Computed values

r2SCAN+rVV10 shifted to the HSE06 gap gives Zr2SeS3 (space group C2/m) a refractive index n at 589 nm for polarisation normal to (100) of 3.02, a refractive index for 589 nm light polarised parallel to the c-axis of 4.12 and an index of refraction for b-polarized light (589 nm) of 4.25.
r2SCAN+rVV10 shifted to the HSE06 gap predicts that PtF4 (space group P2/c) has a principal refractive index at 589 nm (3° from a) of 1.74, an index of refraction for b-polarized light (589 nm) of 1.80 and an index of refraction at 589 nm almost perpendicular to the ab-plane of 1.90.
r2SCAN+rVV10 shifted to the HSE06 gap gives TlNpH2F8 (space group No. 2) a refractive index at 589 nm for light polarized at 38° to b of 1.56, a principal refractive index at 589 nm (21° from a) of 1.61 and a refractive index at 589 nm at 20° to the c axis of 1.65.
r2SCAN+U shifted to the HSE06 gap predicts that CaMoSbO6 (space group C2/c) has a refractive index at 589 nm at 18° to the c axis of 2.02, a principal refractive index at 589 nm (19° from a) of 2.27 and an index of refraction for b-polarized light (589 nm) of 2.32.
r2SCAN+U shifted to the HSE06 gap predicts that CaNi2Fe(PO4)3 (space group No. 74) has a n (E ∥ a, λ = 589 nm) of 1.82, an index of refraction for b-polarized light (589 nm) of 1.79 and a refractive index for 589 nm light polarised parallel to the c-axis of 1.80.
r2SCAN+rVV10 shifted to the HSE06 gap gives C6H4O2NBr (space group P-1) a refractive index at 589 nm for light polarized at 21° to b of 1.55, a principal refractive index at 589 nm (42° from a) of 2.00 and a refractive index at 589 nm at 38° to the c axis of 2.34.
r2SCAN+rVV10 shifted to the HSE06 gap predicts that potassium silver selenide (KAgSe) (space group No. 194) has a refractive index at 589 nm (E ⊥ c) of 2.77 and a refractive index for 589 nm light polarised parallel to the c-axis of 2.15.
r2SCAN+U+rVV10 shifted to the HSE06 gap gives Cr(NH3)2F3 (space group No. 12) an index of refraction for b-polarized light (589 nm) of 1.53, a refractive index at 589 nm at 20° to the c axis of 1.56 and a principal refractive index at 589 nm (22° from a) of 1.59.